First-principles data

At the r²SCAN level, orthorhombic AgY2Si (space group #38) shows a nearest neighbours (Ag–Si) of 2.72 Å, a nearest neighbours (Y–Si) of 3.02 Å and a nearest neighbours (Y–Ag) of 3.04 Å.

According to r²SCAN, Ir2Te3 (space group Pbcn) has a nearest neighbours (Ir–Te) of 2.62 Å.

According to r²SCAN, Y6Mg5Ga (space group Cmmm) has a nearest neighbours (Y–Ga) of 3.15 Å and a nearest neighbours (Y–Mg) of 3.21 Å.

At the r²SCAN level, orthorhombic LaPO (space group #63) shows a nearest neighbours (P–P) of 2.26 Å and a nearest neighbours (La–O) of 2.38 Å.

According to r²SCAN, Zr3CoBi (space group P21/m) has a nearest neighbours (Co–Co) of 2.35 Å, a nearest neighbours (Zr–Co) of 2.40 Å and a nearest neighbours (Zr–Bi) of 3.01 Å.

At the r²SCAN+rVV10 level, C30H28O4S4 (space group P-1) shows a nearest neighbours (H–O) of 0.98 Å, a nearest neighbours (C–H) of 1.08 Å, a nearest neighbours (C–O) of 1.34 Å, a nearest neighbours (C–C) of 1.38 Å and a nearest neighbours (C–S) of 1.76 Å.

According to r²SCAN, triclinic Ac2B4O9 (space group #2) has a nearest neighbours (B–O) of 1.37 Å and a nearest neighbours (Ac–O) of 2.47 Å.

According to r²SCAN, hexagonal PdMg3Sc3Ge2 (space group #189) has a nearest neighbours (Mg–Pd) of 2.66 Å, a nearest neighbours (Mg–Ge) of 2.70 Å and a nearest neighbours (Sc–Ge) of 2.92 Å.